DFT results

solid solution of lanthanum in copper by r2SCAN → γ_SFE (pure host metal) 51.1 mJ/m², solute misfit volume 22.4 Å^3